Computed values

DFT-LDA gives Mg2ZnCdIn2 (P-4m2) (remark: doubtful: it includes the strain energy of another functional's geometry) a mixing enthalpy with respect to F-43m MgZnIn and F-43m MgCdIn of -1.084 meV/atom.